[BLYP] Cl6 Pb1 Rb1 Sb1 [P312]: electron effective mass = 0.79 m_e
[M05-2X] Mg3 S1 Te2 [Cc]: calculated band gap = 5.19 eV